Ti2ZrMoSi4 (C2/m) | DFT-r2SCAN | average volume per atom 16 A^3/atom
tetragonal Ca₂O₆TiZr (I4/m) | BLYP | average volume per atom 13 A^3/atom
tetragonal Br₂H₂K₂Sr (P4/mmm), at 4 GPa | PBE+D3(BJ) | average volume per atom 26 A^3/atom
trigonal CMoOW (P3m1) | DFT-PBE | average volume per atom 12 A^3/atom